Calculated properties

| compound | space group | method | result |
|---|---|---|---|
| Pb4Zr3TiO12 (PZT 75/25) | I4mm, tetragonal | r2SCAN shifted to the HSE06 gap | zero-frequency electronic refractive index 2.34; ε∞ 5.46; n(589 nm) 2.42; optical anisotropy Δn in the long-wavelength limit 0.010; Δn(589 nm) 0.013; Abbe no. 21 |
| K3Ni2O4 | P2_1/m, monoclinic | r2SCAN+U | C44 22.5 GPa; C55 27.8 GPa; C66 13.0 GPa; C15 2.5 GPa; C25 -5.6 GPa; C35 16.3 GPa |
| CoNiSn2 | P2/m, monoclinic | r²SCAN | logarithmic volume derivative of the magnetic moment 5.24; inverse volume compressibility 115 GPa |
| Nb2S | P4/nmm, tetragonal | r2SCAN+rVV10 | cell volume per atom 17 Å3/atom |